DFT results

- Ba2P in Cmce, Cs substituting for Ba, 1 in 16: r²SCAN (remark: doubtful: the cells may differ in a second way, such as a distortion that only some of them made, so their differences needn't come from the stated change) density of states within about 0.4 eV of the Fermi level 0.507 states/eV per atom
- HfSi$_6$TaZr in P2, neutral point defect V$_\text{Hf}$, simulation box of 36 atoms: TASK density of states within about 0.4 eV of the Fermi level 0.284 states/eV per atom
- CuSnTi$_2$ in P4/mmm, neutral point defect V$_\text{Sn}$, simulation box of 32 atoms: r²SCAN+SOC density of states within about 0.4 eV of the Fermi level 1.027 states/eV per atom
- Hf$_2$N$_6$Ti$_3$V in Pm, neutral vanadium antisite on the titanium site (site 1 of 3), simulation box of 24 atoms: r²SCAN+rVV10 density of states within about 0.4 eV of the Fermi level 0.400 states/eV per atom, spin polarisation near the Fermi level 11.40 %, net spin moment of the cell 4.979 μB, largest spin moment on one atom 1.793 μB
- Ga$_4$Ir$_2$Sc in R$\bar{3}$m, point defect Si$_\text{Ga}$ (10-fold site), 1 in every 16 substituted: rev-vdW-DF2 density of states within about 0.4 eV of the Fermi level 0.439 states/eV per atom
- C$_2$N$_3$Nb$_4$W in P3m1, point defect F$_\text{C}$ (site 1 of 2), 1 in every 8 substituted: HSE density of states within about 0.4 eV of the Fermi level 0.201 states/eV per atom
- Ge$_3$Ir$_4$La$_2$Si in C222: TPSS density of states within about 0.4 eV of the Fermi level 0.539 states/eV per atom
- Y2PtSi3 in Fmmm, neutral Y vacancy (next to 4 Pt and 8 Si), 24-atom cell: HSE density of states within about 0.4 eV of the Fermi level 0.251 states/eV per atom
- AsCoNb$_4$ in P4/mcc: OFR2 density of states within about 0.4 eV of the Fermi level 0.810 states/eV per atom
- hcp In in P63/mmc: vdW-DF2 density of states within about 0.4 eV of the Fermi level 0.477 states/eV per atom
- GeIr$_2$La in I4$_1$/amd: GGA-PBEsol density of states within about 0.4 eV of the Fermi level 0.426 states/eV per atom
- Y4PtAu3 in Pmm2: r²SCAN density of states within about 0.4 eV of the Fermi level 0.647 states/eV per atom
- NbS$_4$W in P$\bar{6}$m2: GGA-PBEsol density of states within about 0.4 eV of the Fermi level 0.372 states/eV per atom
- Cu$_4$PdYb in F$\bar{4}$3m: r²SCAN+rVV10 density of states within about 0.4 eV of the Fermi level 2.197 states/eV per atom
- Ca$_3$InO in Pm$\bar{3}$m, neutral point defect V$_\text{O}$, simulation box of 35 atoms: r²SCAN+D4 density of states within about 0.4 eV of the Fermi level 0.562 states/eV per atom
- Hf$_2$S$_5$Te$_3$Zr$_2$, two-dimensional (2D) nanosheet: r²SCAN+rVV10 density of states within about 0.4 eV of the Fermi level 0.135 states/eV per atom